Calculated properties

We ran derived from AMSET without the carriers' screening of phonons (r2SCAN's bands fitted to HSE06's, with spin-orbit coupling), and from the phonons' Boltzmann equation (r2SCAN) on Si$_2$BP (space group I$\bar{4}$2d) and found that its peak p-type ZT at 900 K with the lattice thermal conductivity scaled from 300 K is 0.145.

When Mg2PN3 (space group Cmc21) is calculated with derived from AMSET without the carriers' screening of phonons (r2SCAN's bands fitted to HSE06's, with spin-orbit coupling), and from the phonons' Boltzmann equation (r2SCAN+rVV10), the peak p-type ZT at 900 K with the lattice thermal conductivity scaled from 300 K is 0.062.

When MgCdZn2Te4 (space group I-4) (temperature: 300) is calculated with derived from AMSET without the carriers' screening of phonons (r2SCAN's bands fitted to HSE06's, with spin-orbit coupling), and from the phonons' Boltzmann equation (r2SCAN), the peak p-type ZT at 900 K with the lattice thermal conductivity scaled from 300 K is 0.518.

We ran derived from AMSET without the carriers' screening of phonons (r2SCAN's bands fitted to HSE06's, with spin-orbit coupling), and from the phonons' Boltzmann equation (r2SCAN+rVV10) on GeSeS (space group I2$_1$2$_1$2$_1$) (temperature: 300) and found that its peak p-type ZT at 900 K with the lattice thermal conductivity scaled from 300 K is 0.335.

We ran derived from AMSET without the carriers' screening of phonons (r2SCAN's bands fitted to HSE06's, with spin-orbit coupling), and from the phonons' Boltzmann equation (r2SCAN+rVV10) on Ca$_2$PbSnTe$_4$ (space group R$\bar{3}$m) (temperature: 300) and found that its peak p-type ZT at 900 K with the lattice thermal conductivity scaled from 300 K is 0.24.

When In$_4$(P$_2$S$_6$)$_3$ (space group P2$_1$/c) is calculated with derived from AMSET without the carriers' screening of phonons (r2SCAN's bands fitted to HSE06's, with spin-orbit coupling), and from the phonons' Boltzmann equation (r2SCAN+rVV10), the peak p-type ZT at 900 K with the lattice thermal conductivity scaled from 300 K is 0.202.

When AgPN2 (space group I-42d) (temperature: 300) is calculated with derived from AMSET without the carriers' screening of phonons (r2SCAN's bands fitted to HSE06's, with spin-orbit coupling), and from the phonons' Boltzmann equation (r2SCAN+rVV10), the peak p-type ZT at 900 K with the lattice thermal conductivity scaled from 300 K is 0.206.

We ran derived from AMSET without the carriers' screening of phonons (r2SCAN's bands fitted to HSE06's, with spin-orbit coupling), and from the phonons' Boltzmann equation (r2SCAN) on Zn$_5$Se$_4$S (space group I$\bar{4}$) (temperature: 300) and found that its peak p-type ZT at 900 K with the lattice thermal conductivity scaled from 300 K is 0.235.

We ran derived from AMSET without the carriers' screening of phonons (r2SCAN's bands fitted to HSE06's, with spin-orbit coupling), and from the phonons' Boltzmann equation (r2SCAN) on BaP$_8$ (space group P$\bar{1}$) and found that its peak p-type ZT at 900 K with the lattice thermal conductivity scaled from 300 K is 0.641.

We ran derived from AMSET without the carriers' screening of phonons (r2SCAN's bands fitted to HSE06's, with spin-orbit coupling), and from the phonons' Boltzmann equation (r2SCAN) on Zn5In2S8 (space group I-4m2) and found that its peak p-type ZT at 900 K with the lattice thermal conductivity scaled from 300 K is 0.199.

When BaMg$_2$Sb$_2$ (space group P$\bar{3}$m1) is calculated with derived from AMSET without the carriers' screening of phonons (r2SCAN's bands fitted to HSE06's, with spin-orbit coupling), and from the phonons' Boltzmann equation (r2SCAN+rVV10), the peak p-type ZT at 900 K with the lattice thermal conductivity scaled from 300 K is 0.394.

When Li$_2$MgGeO$_4$ (lithium magnesium germanate) (space group Pc) is calculated with derived from AMSET without the carriers' screening of phonons (r2SCAN's bands fitted to HSE06's, with spin-orbit coupling), and from the phonons' Boltzmann equation (r2SCAN), the peak p-type ZT at 900 K with the lattice thermal conductivity scaled from 300 K is 0.0193.

We ran derived from AMSET without the carriers' screening of phonons (r2SCAN's bands fitted to HSE06's, with spin-orbit coupling), and from the phonons' Boltzmann equation (r2SCAN+rVV10) on ZrSnTe$_4$ (space group Cmc2$_1$) and found that its peak p-type ZT at 900 K with the lattice thermal conductivity scaled from 300 K is 0.7.

We ran derived from AMSET without the carriers' screening of phonons (r2SCAN's bands fitted to HSE06's, with spin-orbit coupling), and from the phonons' Boltzmann equation (r2SCAN) on Mg3ZnO4 (space group Pm-3m) and found that its peak p-type ZT at 900 K with the lattice thermal conductivity scaled from 300 K is 0.106.

When Ga2TeS2 (space group I41md) is calculated with derived from AMSET without the carriers' screening of phonons (r2SCAN's bands fitted to HSE06's, with spin-orbit coupling), and from the phonons' Boltzmann equation (r2SCAN+rVV10), the peak p-type ZT at 900 K with the lattice thermal conductivity scaled from 300 K is 0.223.